Task: estimate the G0W0 from r2SCAN, with the vacuum from r2SCAN result for a CsHSe(0 0 1) slab (space group Pnna, no. 52).
Answer: ionisation energy by G0W0 5.81 eV and electron affinity by G0W0 0.57 eV